Crystal & System & Method & Remark & Gibbs energy barrier at 25 °C (largest rise from the reactants or any minimum reached first) [kJ/mol] \\
\hline
Si-N bond breaking by acid hydrolysis (H3O⁺, aqueous) in the Si(NH2)3-N(CH3)SiH3 cluster model of SiCN & associative pathway, second alternative to the lowest one located, 3 additional explicit waters, etchant concentration 1 mol/L & LC-ωPBE-D3(BJ)/SMD//B3LYP-D4 & this method missed its lab check; ωB97M-V's Si-N barriers are far below those from measured etch rates & 64.2 \\